First-principles data

| Formula | Symmetry | Theory | Distance between the nearest plutonium and chlorine atoms [Å] | Distance between the nearest cesium and chlorine atoms [Å] |
|---|---|---|---|---|
| triclinic Pu2Cs3Cl8 | P-1 | r2SCAN+rVV10 | 2.76 | 3.27 |